HSE06 with spin-orbit coupling run on iron diboride in Pnma finished: inversion energy by HSE06 (negative if inverted) = 1.39 eV, band gap by HSE06 with spin-orbit coupling = 1.17 eV, topological band gap by HSE06 = 0.00 eV
HSE06 with spin-orbit coupling run on Hg2Cd2ZnSe5 in I-4m2 finished: inversion energy by HSE06 (negative if inverted) = 0.75 eV, band gap by HSE06 with spin-orbit coupling = 0.66 eV, topological band gap by HSE06 = 0.00 eV